compound, method, calculated Eg(WTeS) [eV], calculated Eg(Mo0.75W0.25S2) [eV]
monolayer Mo0.75W0.25S2 stacked on monolayer WTeS, HSE06 with r²SCAN's spin-orbit shift, 1.649, 2.064